formula; symmetry; case; theory; result
Li3PS2Se2; Fmm2, No. 42; -3% uniaxial strain along [001]; HSE06@PBE; calculated electronic band gap 2.6 eV
TiCrC; P3m1, No. 156; -; optB88-vdW; mean atomic volume 11 Å^3/atom